Calculated properties

isolated W adatom on W(110) with 0.25 ML of Ta substituted into the surface layer / r2SCAN+rVV10 (remark: the added element's arrangement is assumed) / distance to the nearest W atom (at the easiest hop's saddle): 2.36 Å / height above the clean surface's outermost atom (at the easiest hop's saddle): 1.82 Å / Bader charge (at the easiest hop's saddle): -0.26 e / magnitude of its Hirshfeld spin moment (at the easiest hop's saddle): 0.00 μB